DFT results

r²SCAN predicts that TiCu2Ag2S4 (space group I-42m) has an electron Frohlich coupling of 0.624, an electron polaron binding of 17 meV, an electron polaron mass of 1.4 m_e, a hole Frohlich coupling of 0.624, a hole polaron binding of 16 meV and a hole polaron mass of 1.3 m_e.